monoclinic NaSr₂AcTe₂Se₂ [P2/m] | LAK | calculated direct band gap 1.901 eV